Simulation summary

orthorhombic B3 Be1 Na1 O6 (Pna21), conduction-band electrons by r²SCAN with spin–orbit coupling => S at carrier concentration 1e+18 cm⁻³ and T = 300 K -429 uV/K, S at carrier concentration 1e+19 cm⁻³ and T = 300 K -236 uV/K, S at carrier concentration 1e+20 cm⁻³ and T = 300 K -82 uV/K
tetragonal Co4 Ga1 Mn3 (I4/mmm) by r2SCAN meta-GGA => pressure coefficient dω/dp of the highest optical phonon 3.1 cm-1/GPa, mode Grüneisen parameter γ of the highest optical phonon 1.95, minimum Grüneisen coefficient of vibrational modes with wavenumbers of at least 50 cm-1 1.34, K_0 197 GPa
1T-HfS2, valence-band holes by HSE06 with spin–orbit coupling => S at carrier concentration 1e+18 cm⁻³ and T = 600 K 652 uV/K, S at carrier concentration 1e+19 cm⁻³ and T = 600 K 453 uV/K, S at carrier concentration 1e+20 cm⁻³ and T = 600 K 258 uV/K, S at carrier concentration 1e+21 cm⁻³ and T = 600 K 93 uV/K
epsilon-InSe by r2SCAN meta-GGA => temperature coefficient of the conduction band edge at 300 K (fixed lattice) -0.27 meV/K, ZPR_c at fixed lattice constants -25 meV, CBM renormalization at 300 K without thermal expansion -91 meV
Hf2GaSb3 (P-4m2) by r2SCAN meta-GGA => resistivity ρ_a at T = 300 K 21 μΩ·cm, ρ (I ∥ c) at 300 K 110 μΩ·cm
orthorhombic Hf2 Mg1 O5 (Cmcm), conduction-band electrons by HSE06 with spin–orbit coupling => S at carrier concentration 1e+18 cm⁻³ and T = 300 K -402 uV/K, S at carrier concentration 1e+19 cm⁻³ and T = 300 K -212 uV/K, S at carrier concentration 1e+20 cm⁻³ and T = 300 K -85 uV/K, S at carrier concentration 1e+21 cm⁻³ and T = 300 K -44 uV/K
tetragonal Ag1 Al5 Te8 (P-42m) by r²SCAN with spin–orbit coupling (remark: The undoped crystal's own electrons and holes change the coefficient by 10 μV/K or more up to 10¹⁸ per cm³ at 900 K, and the second set's often at heavier doping and lower temperature too. Those values hang on the gap, and on giving electrons and holes the same relaxation time. r2SCAN usually makes a gap too narrow. HSE06 gives these bands a gap of 1.63 eV) => S_a (undoped, 900 K) -85 uV/K, S_c (undoped, 900 K) -822 uV/K
monoclinic Mg2 O8 Ta2 V1 (C2/c) by r²SCAN+U => total magnetic moment per atom 0.0 Bohr magnetons per atom
CdBeS2 (Pna21), at 600 K by r2SCAN meta-GGA => intragrain lattice thermal conductivity along a for a grain size of 100 nm 1.7 W m-1 K-1, intragranular κ_lat along the b axis (grain size 100 nm) 1.9 W m-1 K-1, κ_L along c in a single 100 nm grain 1.9 W m-1 K-1
monoclinic Ag3 F8 Zn1 (Cm) by r²SCAN and HSE06 => clamped-ion dielectric permittivity ε(∞) 3.21, ε_ionic 4.59, n 1.79, optical anisotropy Δn 0.465, sub-gap reflectivity R 0.080, high-frequency polarizability α_∞ 19.9 Å³ per formula unit
orthorhombic B3 C2 Y2 (Cmmm) by r2SCAN meta-GGA => Δ_SC 0.56 meV, relative spread of SC gap values 44 %, λ_L 52 nm, coherence length in the superconducting state 140 nm, phonon-enhanced Sommerfeld coefficient 7.6 mJ/(K² mol of formula units), spin-summed Fermi-level DOS 0.30 per eV per atom
orthorhombic Cs1 P1 S4 Sn1 (Pnma) by r²SCAN+rVV10 (remark: has imaginary modes) => min. phonon freq. (imag. as negative) -39 cm-1, maximum phonon frequency 601 cm-1, frequency of the highest longitudinal optical (LO) mode at the Γ point 599 cm-1